compound	case	functional	remark	result
reaction IrO(MeCp)* → Ir(MeCp)* + O* on Ir(100)	-	harmonic transition-state theory on rev-vdW-DF2	this method missed its lab check on barriers	log10 of the backward rate constant in s⁻¹ (300 °C, per site at unit coverages) 3.5
hydrogen transfer to the surface (Si3H8* → SiH3SiH2SiH2* + H*) on Si-terminated C54-TiSi2(111) with an initial I adatom density of 5.9 nm⁻²	1.36 nm² cell	harmonic transition-state theory on rev-vdW-DF2	this method missed its lab check on clean surfaces' barriers; the surface itself rearranges; an adsorbed state may be short-lived; the layer has a lower arrangement that the search missed; the layer rearranges into a higher form than its reference, and a lower one may exist	log10 of the backward rate constant in s⁻¹ (300 °C, per site at unit coverages) 3.8
the reaction Ni(tmeda)(CH3)Cl* + H* → Ni(tmeda)Cl* + CH4* on Al-terminated NiAl(100)	tmeda: tetramethylethylenediamine	harmonic transition-state theory on rev-vdW-DF2	this method missed its lab check on barriers	log10 of the backward rate constant in s⁻¹ (300 °C, per site at unit coverages) -4.3
dissociation of adsorbed RuO3(OH) into adsorbed RuO4 and H on Ru(10-11)	-	harmonic transition-state theory on r²SCAN+rVV10//rev-vdW-DF2	the same calculation in rev-vdW-DF2 missed its lab check on barriers; the barrier may be far too high, as the path may not begin at the reactant's lowest pose	log10 of the backward rate constant in s⁻¹ (300 °C, per site at unit coverages) 0.4
the reaction Rh(EtCp)(CO)2* + H* → Rh(CO)2* + EtCpH* on Rh(111)	EtCpH: 1-ethylcyclopentadiene	harmonic transition-state theory on rev-vdW-DF2	this method missed its lab check on barriers; a ligand is bound by another atom than usual; the path may rise further; only an estimate, as no saddle converged	log10 of the backward rate constant in s⁻¹ (300 °C, per site at unit coverages) 3.6
the reaction Si3H8* + F* → SiH3SiH2SiH2* + HF* on Si-terminated tetragonal WSi2(112) precovered with 14.5 F per nm²	1.24 nm² cell	harmonic transition-state theory on r²SCAN+rVV10//rev-vdW-DF2	the same calculation in rev-vdW-DF2 missed its lab check on clean surfaces' barriers; the surface itself rearranges; the layer rearranges into a lower form than its reference; the layer rearranges into a higher form than its reference, and a lower one may exist; the layer has a lower arrangement that the search missed; may include a further rebuilding of the surface	log10 of the backward rate constant in s⁻¹ (300 °C, per site at unit coverages) -3.5
acac dissociation from adsorbed Al(acac)(CH3)2 to Al(CH3)2* + acac* on Mo(111)	acac: acetylacetonate	harmonic transition-state theory on RPBE//rev-vdW-DF2	-	log10 of the backward rate constant in s⁻¹ (300 °C, per site at unit coverages) 8.2; log10 of the reaction probability per collision from the gas (300 °C) -0.9
the reaction SiH3CH3* → CH3* + SiH3* on Ni/Si-terminated NiSi(111) precovered with 1.9 dmap per nm²	1.54 nm² cell, dmap: 1-dimethylamino-2-propoxide	harmonic transition-state theory on optB88-vdW//rev-vdW-DF2	the same calculation in rev-vdW-DF2 missed its lab check on clean surfaces' barriers; the layer has a lower arrangement that the search missed; a lower path, on which other bonds change too, may exist	log10 of the backward rate constant in s⁻¹ (300 °C, per site at unit coverages) -13.5; log10 of the reaction probability per collision from the gas (300 °C, if the layer doesn't block it) -16.4
CFCCHC(CF2)O* → CF2CCHCCF* + O* step on a θ-CuAl2(101) slab with mixed Al/Cu termination	-	harmonic transition-state theory on rev-vdW-DF2	this method missed its lab check on barriers	log10 of the backward rate constant in s⁻¹ (300 °C, per site at unit coverages) -2.8
the reaction SiH3CH3* → CH3* + SiH3* on Co/Si-terminated CoSi(100) precovered with 8.5 Cl per nm²	1.17 nm² cell	harmonic transition-state theory on RPBE//rev-vdW-DF2	the surface itself rearranges; the saddle has no imaginary mode on a rigid slab; the layer rearranges into a higher form than its reference, and a lower one may exist	log10 of the backward rate constant in s⁻¹ (300 °C, per site at unit coverages) 1.0
fragmentation of surface-bound Co(CO)3 into Co(CO)2 and CO adsorbates on Si-terminated CoSi2(111) after preadsorption of 2.7 × 10¹⁴ Co atoms/cm²	1.12 nm² cell	harmonic transition-state theory on RPBE//rev-vdW-DF2	the program warned about an electronic state	log10 of the backward rate constant in s⁻¹ (300 °C, per site at unit coverages) 9.0